First-principles data

tBuCOOH adsorbed on α-cristobalite SiO2(101) with 4.9 single silanols per nm², coverage 0.61 per nm², intact by HSE06-D3//r2SCAN+rVV10 (remark: the same calculation in r2SCAN+rVV10 missed its lab check) => binding energy to the surface (negative if bound) -1.08 eV
AlMe2Cl adsorbed on amorphous Si2N2O with 1.7 NH2, 3.4 OH and 3.4 NH per nm², coverage 0.85 per nm², intact by HSE06-D3//r2SCAN+rVV10 (remark: not checked against measurements; one small patch, and a learned potential made the glass; counts from the monomer, though the vapour can be largely dimers; the surface is metastable, as it has a lower form) => binding energy to the surface (negative if bound) -1.70 eV
H2O adsorbed on bare Ni(111), coverage 1.20 per nm², intact by vdW-DF2 (remark: the same calculation in r2SCAN+rVV10 missed its lab check) => binding energy to the surface (negative if bound) -0.32 eV
CH3-precovered Mo(110) (7.1 CH3 per nm²) with adsorbed MoOCl4, 1.12 nm² cell by optB88-vdW//rev-vdW-DF2 (remark: the same calculation in rev-vdW-DF2 missed its lab check on clean surfaces; the layer rearranges into a higher form than its reference, and a lower one may exist) => ΔE_ads (negative for stable adsorption) -2.98 eV
CO adsorbed on Rh(111) precovered with 4.0 C per nm², 1.01 nm² cell by r2SCAN+rVV10//rev-vdW-DF2 (remark: the same calculation in rev-vdW-DF2 missed its lab check on clean surfaces; the slab's lower magnetic state isn't used) => ΔE_ads (negative for stable adsorption) -2.06 eV, adsorption energy penalty vs. the clean surface (positive = weaker binding) 0.25 eV
SiMe3(NHSiMe3) adsorbed on fluorinated monoclinic HfO2(-111), with 18.3 F per nm², coverage 0.76 per nm², intact by r2SCAN+rVV10 (remark: not checked against measurements; the surface is metastable, as it has a lower form; a bond of the surface opens) => binding energy to the surface (negative if bound) -0.73 eV
NH3 adsorbed on GaAs(100)-(2×2), ending in As-S pairs, coverage 0.78 per nm², intact by ωB97M-V//r2SCAN+rVV10 (remark: not checked against measurements) => binding energy to the surface (negative if bound) -0.49 eV
Al(N(CH3)2)Cl2 adsorbed on Al-terminated θ-CuAl2(001) by optB88-vdW//rev-vdW-DF2 (remark: the same calculation in rev-vdW-DF2 missed its lab check) => ΔE_ads (negative for stable adsorption) -2.37 eV, formation energy referenced to solid Al and gas-phase CH4, NH3, HCl and H2 -3.21 eV
CO adsorbed on Ir(111) already carrying 5.8 O adatoms per square nanometre, 1.03 nm² cell by RPBE//rev-vdW-DF2 (remark: the same calculation in rev-vdW-DF2 missed its lab check on clean surfaces) => ΔE_ads (negative for stable adsorption) -1.66 eV, adsorption energy penalty vs. the clean surface (positive = weaker binding) 0.14 eV
HCOOH adsorbed on bare α-Al2O3(0001), coverage 0.73 per nm², intact by r2SCAN+rVV10 (remark: at best metastable, as a reacted form is lower in r2SCAN+rVV10) => binding energy to the surface (negative if bound) -1.53 eV
Si2H6 on the Si-terminated (111) surface of CoSi2 by r2SCAN+rVV10//rev-vdW-DF2 (remark: the same calculation in rev-vdW-DF2 missed its lab check; an adsorbed state has a lower form, perhaps behind a barrier) => ΔE_ads (negative for stable adsorption) -0.33 eV, formation energy relative to SiH4(g) and H2(g) -0.21 eV
β-phase Si3N4(10-10) with 4.5 NH2 and 4.5 NH per square nanometre and HF adsorbed on it, coverage 0.76 per nm², intact by HSE06-D3//r2SCAN+rVV10 (remark: not checked against measurements) => binding energy to the surface (negative if bound) -0.79 eV